We ran r²SCAN on an O atom (bonded to 1 In, 2 Ga and 1 Zn; 3.13 Å from the defect) at an O vacancy (charge +2; the missing O was bonded to 3 In; nearest metals In at 2.2 Å, In at 2.3 Å, In at 2.4 Å, Zn at 2.8 Å and Ga at 3.4 Å) in a-InGaZnO4 cooled at a rate of 3 × 10¹² K/s (remark: such values missed their lab check; a learned potential made the glass; includes a lasting rearrangement of the glass) and found that its NQCC C_Q for ¹⁷O is -2.05 MHz and its EFG asymmetry parameter η is 0.57.